crystal, case, method, remark, stable defect charge from VBM to CBM of amorphous InGa₃Zn₂O₈ [e]
missing O atom near the interface of amorphous HfO₂ with amorphous InGa₃Zn₂O₈, "0.1 Å from interface 2 in a-HfO₂, coordinated by 2 Hf, 1 In and 1 Zn", DFT-r2SCAN, one site in one model; shallow levels aren't counted; the defect moves or rebonds away from this site; a lower structure may be missing, 2
near-interface W_Ga in an a-Al₂O₃/a-InGa₃Zn₂O₈ stack, 0.6 Å from interface 1 on the amorphous InGa₃Zn₂O₈ side, HISS, one site in one model; shallow levels aren't counted; includes a wider rearrangement of the stack, 3